r2SCAN predicts that LaTaN3 in P21/c has an electrons per atom (filled shells, N 2p) of 3.9 and a band centre from the valence band top (filled shells, N 2p) of -3.42 eV. r2SCAN gives LaScMnGe2 in I-4m2 an electrons per atom (filled shells, La 5d) of 2.1, a band centre from the Fermi level (filled shells, La 5d) of -2.16 eV, an electrons per atom (filled shells, La 4f) of 0.2, a band centre from the Fermi level (filled shells, La 4f) of -1.39 eV, an electrons per atom (filled shells, Sc 3d) of 1.9 and a band centre from the Fermi level (filled shells, Sc 3d) of -1.72 eV. r2SCAN gives Ca2Au2Zn3 in C2/m an electrons per atom (filled shells, Au 5d) of 9.8, a band centre from the Fermi level (filled shells, Au 5d) of -5.02 eV, an electrons per atom (filled shells, Zn 3d) of 10 and a band centre from the Fermi level (filled shells, Zn 3d) of -7.50 eV. r2SCAN gives Pd3PtSn in Pnma an electrons per atom (filled shells, Sn 5p) of 2.4 and a band centre from the Fermi level (filled shells, Sn 5p) of -4.39 eV. r2SCAN gives CaVSbO6 in P-31c an electrons per atom (filled shells, O 2p) of 5.0 and a band centre from the valence band top (filled shells, O 2p) of -1.93 eV. r2SCAN gives Ti4GaSiC2 in P-6m2 an electrons per atom (filled shells, Si 3p) of 2.9, a band centre from the Fermi level (filled shells, Si 3p) of -3.22 eV, an electrons per atom (filled shells, C 2p) of 3.3 and a band centre from the Fermi level (filled shells, C 2p) of -3.53 eV. r2SCAN+rVV10 gives C14H8CuN4S2 in C2/c an electrons per atom (filled shells, Cu 3d) of 9.2, a band centre from the valence band top (filled shells, Cu 3d) of -2.80 eV, an electrons per atom (filled shells, C 2p) of 2.5, a band centre from the valence band top (filled shells, C 2p) of -5.35 eV, an electrons per atom (filled shells, N 2p) of 3.6 and a band centre from the valence band top (filled shells, N 2p) of -4.62 eV. r2SCAN predicts that BaPdAl3 in I4mm has an electrons per atom (filled shells, Ba 5p) of 5.9, a band centre from the Fermi level (filled shells, Ba 5p) of -13.14 eV, an electrons per atom (filled shells, Pd 4d) of 9.4, a band centre from the Fermi level (filled shells, Pd 4d) of -3.34 eV, an electrons per atom (filled shells, Al 3p) of 2.3 and a band centre from the Fermi level (filled shells, Al 3p) of -2.55 eV.